formula	space group	system	functional	result
Sn2La2O7	P21/c	gap: HSE06, wavelength: 589, thickness: 500	r2SCAN	theoretical Kane energy of the transition across the least direct gap 0.00 eV
Cu2Li7N3	R-3m	-	r2SCAN+rVV10	theoretical Kane energy of the transition across the least direct gap 0.01 eV
BiLuO3	R3c	-	r2SCAN	theoretical Kane energy of the transition across the least direct gap 1.52 eV
NbCuK2Se4	Fddd	gap: HSE06, wavelength: 589, thickness: 500	r2SCAN	theoretical Kane energy of the transition across the least direct gap 0.08 eV
PbRbIO6	P6322	-	r2SCAN	theoretical Kane energy of the transition across the least direct gap 0.02 eV
β-Ga2O3	C2/m	-	r2SCAN	theoretical Kane energy of the transition across the least direct gap 2.42 eV
AlCuTe2	I-42d	-	r2SCAN+rVV10	theoretical Kane energy of the transition across the least direct gap 3.15 eV
NbTaMgBa3O9	P3m1	gap: HSE06, wavelength: 589, thickness: 500	r2SCAN	theoretical Kane energy of the transition across the least direct gap 0.00 eV
Ga2S5	C2/m	-	r2SCAN	theoretical Kane energy of the transition across the least direct gap 0.00 eV
Ag2SnSeS2	Cc	gap: HSE06, wavelength: 589, thickness: 500	r2SCAN	theoretical Kane energy of the transition across the least direct gap 1.41 eV
rhombohedral AlLaO3	R-3c	gap: HSE06, wavelength: 589, thickness: 500	r2SCAN	theoretical Kane energy of the transition across the least direct gap 0.02 eV
Ag2SrSiSe4	I222	-	r2SCAN+rVV10	theoretical Kane energy of the transition across the least direct gap 0.06 eV
fingerite (V6Cu11O26)	-	gap: HSE06, wavelength: 589, thickness: 500	r2SCAN+U	theoretical Kane energy of the transition across the least direct gap 0.01 eV
orthorhombic perovskite TiBaO3	-	-	r2SCAN	theoretical Kane energy of the transition across the least direct gap 0.68 eV
stannite-type ZnCu2SiTe4	-	gap: G0W0, wavelength: 248, thickness: 500	r2SCAN	theoretical Kane energy of the transition across the least direct gap 2.98 eV
CuV2O6	P-1	-	r2SCAN+U	theoretical Kane energy of the transition across the least direct gap 0.00 eV; theoretical height of the onset of absorption above the band gap 0.16 eV; birefringence at 589 nm 0.577; refractive index at 589 nm 2.84
wurtz-stannite ZnCu2SiS4	-	-	r2SCAN+rVV10	theoretical Kane energy of the transition across the least direct gap 0.71 eV
Mg3SeS2	Immm	-	r2SCAN+rVV10	theoretical Kane energy of the transition across the least direct gap 0.17 eV
Mo3AlMgLiO12	P-1	-	r2SCAN	theoretical Kane energy of the transition across the least direct gap 0.00 eV
KSi3As3	Pbam	-	r2SCAN	theoretical Kane energy of the transition across the least direct gap 0.02 eV
Na5AsSe4Br2	Amm2	-	r2SCAN	theoretical Kane energy of the transition across the least direct gap 0.00 eV
InSe3	P1	-	r2SCAN	theoretical Kane energy of the transition across the least direct gap 0.13 eV
WLuO4	P2/c	-	r2SCAN+U	theoretical Kane energy of the transition across the least direct gap 0.02 eV; theoretical height of the onset of absorption above the band gap 0.34 eV; birefringence at 589 nm 0.139; refractive index at 589 nm 2.30
NaZnO3H3	P42bc	gap: HSE06, wavelength: 589, thickness: 500	r2SCAN+rVV10	theoretical Kane energy of the transition across the least direct gap 1.42 eV
ferropseudobrookite (Ti2FeO5)	-	-	r2SCAN+U	theoretical Kane energy of the transition across the least direct gap 0.03 eV; theoretical height of the onset of absorption above the band gap 0.10 eV; birefringence at 589 nm 0.138; refractive index at 589 nm 2.58
In3GaSb4	I-42m	-	r2SCAN	theoretical Kane energy of the transition across the least direct gap 16.55 eV
CuP2	P21/c	-	r2SCAN	theoretical Kane energy of the transition across the least direct gap 0.09 eV
β-TeO3	-	-	r2SCAN	theoretical Kane energy of the transition across the least direct gap 0.00 eV
CdTl2GeTe4	I-42m	-	r2SCAN	theoretical Kane energy of the transition across the least direct gap 0.00 eV
orthorhombic GeS2	Fdd2	gap: HSE06, wavelength: 589, thickness: 500	r2SCAN	theoretical Kane energy of the transition across the least direct gap 0.05 eV
Mg4Te3Se	P-4m2	-	r2SCAN	theoretical Kane energy of the transition across the least direct gap 3.97 eV
Mg2TeSe	R3m	-	r2SCAN+rVV10	theoretical Kane energy of the transition across the least direct gap 1.70 eV